When GaTi2 (P63/mmc, no. 194) (+1% uniaxial strain along [11-20]) is calculated with TPSS, the density of states within about 0.2 eV of the Fermi level is 1.187 states/eV per atom.
When NiCu3Al4 (Pmmm) is calculated with PW91 (remark: doubtful: the k-mesh, or the interpolation on it, may be too coarse), the density of states within about 0.2 eV of the Fermi level is 0.216 states/eV per atom.
When Ni2Ir2GeSi (P3m1, no. 156) is calculated with WC, the density of states within about 0.2 eV of the Fermi level is 0.592 states/eV per atom.
When YAl2 (Fd-3m) is calculated with PBE, the density of states within about 0.2 eV of the Fermi level is 0.584 states/eV per atom.
We ran PBE on MoNb3N4 (Pm-3m, no. 221) (remark: doubtful) and found that its density of states within about 0.2 eV of the Fermi level is 0.527 states/eV per atom.
We ran LDA on δ-tungsten mononitride (P-6m2, no. 187) (-0.75% biaxial strain in the (0001) plane) and found that its density of states within about 0.2 eV of the Fermi level is 0.483 states/eV per atom, its mean Fermi velocity is 7.435 10⁵ m/s, its energy relative to the unstrained cell is 2.285 meV/atom and its mean in-plane stress, positive in tension is -5.037 GPa.
When PdIrGe2 (Pmc21, no. 26) is calculated with r2SCAN, the density of states within about 0.2 eV of the Fermi level is 0.168 states/eV per atom.
When Cu3Pt (C2/m, no. 12) (-2.25% biaxial strain in the (100) plane) is calculated with PBEsol, the density of states within about 0.2 eV of the Fermi level is 0.386 states/eV per atom, the mean Fermi velocity is 6.401 10⁵ m/s, the energy relative to the unstrained cell is 15.56 meV/atom and the mean in-plane stress, positive in tension is -9.105 GPa.
We ran PBEsol on SnPtInLi (F-43m, no. 216) and found that its density of states within about 0.2 eV of the Fermi level is 0.269 states/eV per atom, its mean Fermi velocity is 8.424 10⁵ m/s, its shear modulus (Hill average) is 22.12 GPa, its Young's modulus (Hill average) is 61.67 GPa, its elastic constant C11 is 110.8 GPa and its elastic constant C12 is 89.70 GPa.
We ran LDA on TiHfSe4 (P-3m1, no. 164) (+3% uniaxial strain along [11-20]) and found that its density of states within about 0.2 eV of the Fermi level is 0.222 states/eV per atom.
When WMo2AlN4 (Cm) (+0.75% biaxial strain in the (001) plane) is calculated with PBE, the density of states within about 0.2 eV of the Fermi level is 0.360 states/eV per atom, the energy relative to the unstrained cell is 0.938 meV/atom and the mean in-plane stress, positive in tension is 1.627 GPa.
When Sn4SiC3 (Pmm2, no. 25) (at 1 GPa) is calculated with rVV10, the density of states within about 0.2 eV of the Fermi level is 0.360 states/eV per atom.